Calculated properties

* Ag2PtZr (space group No. 63): LDA (remark: doubtful: it includes the strain energy of another functional's geometry) ΔHf -0.41 eV per atom
* ZnAu2GeSe4 (space group No. 121): PBEsol ΔHf -0.15 eV per atom
* In4Si3GeO14 (space group No. 1): r2SCAN+D3(BJ) ΔHf -2.37 eV per atom
* Y2H2Te3Se (space group No. 6): LDA (remark: doubtful: it includes the strain energy of another functional's geometry) ΔHf -0.87 eV per atom
* Na2ThPbSeS3 (space group Pm): SevenNet-0 (machine-learned potential) ΔHf -1.33 eV per atom
* MoTiSi4C6 (space group No. 25): MACE-MPA-0 (machine-learned potential) ΔHf -0.12 eV per atom
* KCaP (space group P4/nmm): r2SCAN+D3(BJ) (remark: doubtful: it includes the strain energy of another functional's geometry) ΔHf -0.97 eV per atom
* Ta2AsP (space group No. 44): BEEF-vdW ΔHf -0.68 eV per atom
* Cu8NbTaTi2 (space group No. 12): r2SCAN+D3(BJ)-ATM ΔHf -0.07 eV per atom
* Ti4Rh (space group R-3m): vdW-DF-C09 (remark: doubtful: it includes the strain energy of another functional's geometry) ΔHf -0.38 eV per atom
* InAgZr6 (space group No. 200): SevenNet-l3i5 (machine-learned potential) ΔHf -0.12 eV per atom
* Sn2Cd2SeTe3 (space group Pm): r2SCAN ΔHf -0.39 eV per atom
* pyrochlore Hf2Lu2O7 (space group No. 227): SCAN+rVV10 ΔHf -3.90 eV per atom
* TaCrIr10 (space group C2/m): PBEsol ΔHf -0.26 eV per atom
* AlMo2TiC2 (space group No. 194): LDA ΔHf -0.55 eV per atom
* CoRuHf4 (space group No. 97): PET-OMat-S (machine-learned potential) ΔHf -0.33 eV per atom
* Cu2Zr2GeSiSb2 (space group No. 115): r2SCAN+D3(BJ) ΔHf -0.47 eV per atom
* Ga4InAs5 (space group No. 160): r2SCAN+D3(BJ) (remark: doubtful: it includes the strain energy of another functional's geometry) ΔHf -0.41 eV per atom
* In4AlAs4Sb (space group R3m): PBEsol ΔHf -0.19 eV per atom
* Cu2PdZr2 (space group No. 139): PBEsol ΔHf -0.30 eV per atom
* Zn2AuLuY2 (space group No. 164): PET-OMat-S (machine-learned potential) ΔHf -0.55 eV per atom
* MgCa4 (space group No. 87): PBEsol ΔHf -0.02 eV per atom
* RuPt3 (space group Pmmm): LDA (remark: doubtful: it includes the strain energy of another functional's geometry) ΔHf 0.03 eV per atom
* Ge4O2SBr2 (space group No. 12): PBEsol ΔHf -0.79 eV per atom
* SnVZr (space group No. 129): r2SCAN ΔHf -0.35 eV per atom
* AgMgO2 (space group No. 65): PBEsol ΔHf -1.38 eV per atom
* Ba2RuSnO6 (space group P4/mmm): MACE-MPA-0 (machine-learned potential) ΔHf -2.08 eV per atom
* Ti3SiC (space group No. 221): HSE06 ΔHf -0.65 eV per atom
* Li2MgHgF6 (space group R3): RPA@r2SCAN ΔHf -2.81 eV per atom
* In2AlCo6Hf3 (space group No. 71): PBEsol ΔHf -0.40 eV per atom
* Mg4Sr2Ba2Si3Ge (space group No. 107): HSE06 ΔHf -0.48 eV per atom
* PdSc3C (space group No. 140): MACE-MPA-0 (machine-learned potential) ΔHf -0.65 eV per atom